First-principles data

reaction of WO2Cl2 with PH3 to form WO2(PH2)Cl and HCl in the gas phase by ωB97X-D3(BJ) => W-Cl distance (reacting bond in the first reactant) 2.25 Å, W-Cl Mayer bond order (reacting bond in the first reactant) 1.09, Hirshfeld charge on the W in the first reactant 0.78 e, H-P distance (reacting bond in the second reactant) 1.42 Å, H-P Mayer bond order (reacting bond in the second reactant) 0.98
WOCl4 + HBr → WOBrCl3 + HCl TS (protolysis, gas phase), along the singlet reaction coordinate by ωB97X-D3(BJ) => W-Cl distance (breaking bond) 2.57 Å, W-Cl Mayer bond order (breaking bond) 0.53, H-Br distance (breaking bond) 1.81 Å, H-Br Mayer bond order (breaking bond) 0.35, W-Br distance (forming bond) 2.75 Å, W-Br Mayer bond order (forming bond) 0.57
the gas-phase insertion WO2Cl2 + SiHCl → WO2(SiHCl2)Cl by ωB97X-D3(BJ) => W-Cl distance (reacting bond in the first reactant) 2.25 Å, W-Cl Mayer bond order (reacting bond in the first reactant) 1.09, Hirshfeld charge on the W in the first reactant 0.78 e
W(NH2)3Cl3 + NH3 → W(NH2)4Cl2 + HCl TS (protolysis, gas phase), step 1 of 2 on the singlet surface by ωB97X-V => W-Cl distance (bond that the reaction breaks) 3.20 Å, W-Cl Mayer bond order (bond that the reaction breaks) 0.39, H-N distance (bond that the reaction breaks) 1.03 Å, H-N Mayer bond order (bond that the reaction breaks) 0.88, W-N distance (bond that the reaction forms) 2.25 Å, W-N Mayer bond order (bond that the reaction forms) 0.59
vapor-phase conversion of WO2Cl2 and AlH(CH3)2 into WH(O)2Cl and Al(CH3)2Cl by exchange of ligands by ωB97X-D3(BJ) => W-Cl distance (reacting bond in the first reactant) 2.25 Å, W-Cl Mayer bond order (reacting bond in the first reactant) 1.09, Hirshfeld charge on the W in the first reactant 0.78 e, Al-H distance (reacting bond in the second reactant) 1.59 Å, Al-H Mayer bond order (reacting bond in the second reactant) 0.94, Hirshfeld charge on the Al in the second reactant 0.55 e